Computed values

Compound, Case, Method, Remark, Nuclear quadrupole coupling constant C_Q of ⁷¹Ga [MHz]
Ga₂O₃ with an amorphous structure, "Ga atom (bonded to 5 O at 1.90 to 1.96 Å), defect-free, quenched sample 8", HSE06 on r2SCAN geometries, such values missed their lab check; a learned potential made the glass, 28.6
"gallium zinc oxide (amorphous, 5 Ga per 1 Zn)", "Ga atom (bonded to 4 O; 2.89 Å from the defect) at an O vacancy (charge +2; the missing O was bonded to 3 Ga; nearest metals Ga at 2.0 Å, Ga at 2.1 Å, Ga at 2.7 Å, Ga at 2.9 Å and Ga at 3.3 Å)", LAK on r2SCAN geometries, such values missed their lab check; a learned potential made the glass; includes a lasting rearrangement of the glass, 14.5